First-principles data

Q: What does r2SCAN+rVV10 with HSE06 band edges give for the KF(100) (Fm-3m)/ZnCN2(110) (I-42d) interface?
A: The ΔE_v (film relative to the substrate) is -1.24 eV and the ΔE_c (film relative to the substrate) is 2.23 eV.

Task: estimate the r2SCAN+rVV10 with HSE06 band edges result for the GaN(100) (F-43m)/RuTe2(100) (Pa-3) interface.
Answer: ΔE_v (film relative to the substrate) -1.43 eV and ΔE_c (film relative to the substrate) 0.870 eV

Task: estimate the r2SCAN+rVV10 with HSE06 band edges result for the SiO2(001) (I-42d)/AlGaN2(010) (Pmc21) [wurtzite (10-10)] interface.
Answer: ΔE_v (film relative to the substrate) -1.69 eV and ΔE_c (film relative to the substrate) 1.74 eV

Q: What does r2SCAN+rVV10 with HSE06 band edges give for the AlN(10-10) (P63mc)/GeTe(100) (Fm-3m) interface?
A: The ΔE_v (film relative to the substrate) is -3.14 eV and the ΔE_c (film relative to the substrate) is 2.23 eV.